Q: What does PET-OMAD-S (machine-learned potential) give for Sr₂ZrTiO₆ (space group Fm-3m, no. 225) (remark: doubtful: the cell and its end members may not have kept one structure)?
A: The mixing energy relative to SrTiO₃ and SrZrO₃ in the Pm-3m structure is 0.912 meV atom⁻¹.